Simulation summary

At the BEEF-vdW level, Ti3Ni3PtSb4 in Cm shows a hole mass (harmonic mean over directions) of 0.779 m_e.
At the PBEsol+DMFT level, PbMnWO6 in P312 (on the lattice of BaMnWO6) shows a largest lasting moment of a d shell in the paramagnet of 2.972 μB and a largest instantaneous moment of a d shell of 3.172 μB.
According to PBEsol, wurtz-stannite Cu2FeSiS4 (up-down-up-down spin configuration) has a mean distance to the nearest neighbour of 2.192 Å.
At the rVV10 level, UFe4Al in #216 (remark: doubtful) shows a theoretical band gap of 0.00 eV.
At the r2SCAN+D3(BJ) level, SeO2Cl2 in #43 shows a longest distance from Se to its first shell of neighbours of 1.604 Å.
At the PBEsol level, InGa3Al3Sb7 in #160 shows a lowest optical phonon at the zone centre (negative if imaginary) of 24.77 cm⁻¹.
At the HSE06 level, Mg4PdCu3 in #123 shows a bulk modulus of 73 GPa.
According to LDA, TaMnPd6 in #123 has a density of states within about 0.2 eV of the Fermi level of 0.320 states/eV per atom, a spin polarisation near the Fermi level of 39.59 % and a largest spin moment on one atom of 3.819 μB.
According to HSE06+D3, C8H12S4 in P-1 has a theoretical band gap of 2.81 eV.
According to r2SCAN, CaSnS2 in #227 has a volume of 24.3 Å³/atom.
According to OFR2, NiSi2P3 in #8 has a density of states within about 0.4 eV of the Fermi level of 0.310 states/eV per atom.
According to r2SCAN, MgAgAs-type ErNiSb (ε_biax = +2% in the (110) plane, all other strains zero) has a net moment of 1.00 μB/atom.